Simulation summary

(2×2)-O_fcc/Ir(111) at θ_O = 0.25, intact adsorbed SOCl2, areal coverage of 0.98 per square nanometer / r2SCAN on r2SCAN+rVV10 geometries (remark: at best metastable, as a reacted form is lower) / Φ (with adsorbate) 5.85 eV
bare Cu(111), intact adsorbed POCl3, coverage 1.14 per nm² / r2SCAN on r2SCAN+rVV10 geometries (remark: at best metastable, as a reacted form is lower) / Φ (with adsorbate) 3.70 eV
clean C54-TiSi₂(001), intact adsorbed SiF2, areal coverage of 0.64 per square nanometer / r2SCAN on r2SCAN+rVV10 geometries (remark: the thin slab distorts; the surface is metastable, as it has a lower form; a bond of the surface opens) / Φ (with adsorbate) 4.13 eV
clean W(110), reacted Br2 (split into 2 × Br (on W)), areal coverage of 0.88 per square nanometer / r2SCAN on r2SCAN+rVV10 geometries (remark: other products may be lower) / Φ (with adsorbate) 4.55 eV
bare Pt(111), intact adsorbed hexafluoroacetylacetone (enol), coverage 0.94 per nm² / r2SCAN on r2SCAN+rVV10 geometries / Φ (with adsorbate) 5.86 eV
bare θ-TaN(0001), ending in Ta, reacted RuO4 (split into Ru (on Ta) and 4 × O (on Ta)), coverage 1.12 per nm² / r2SCAN on r2SCAN+rVV10 geometries (remark: the surface is metastable, as it has a lower form; other products may be lower) / Φ (with adsorbate) 4.63 eV
clean Pd(111), reacted MgCp2 (split into C5H5Mg (on Pd) and C5H5 (on Pd)), areal coverage of 0.95 per square nanometer / r2SCAN on r2SCAN+rVV10 geometries (remark: other products may be lower) / Φ (with adsorbate) 4.65 eV
(111)-oriented TiN with O on every N site of the next growth layer and H attached to one of every three such O atoms, intact adsorbed TaCl5, areal coverage of 1.08 per square nanometer / r2SCAN on r2SCAN+rVV10 geometries (remark: an idealized termination; a bond of the surface opens) / Φ (with adsorbate) 4.58 eV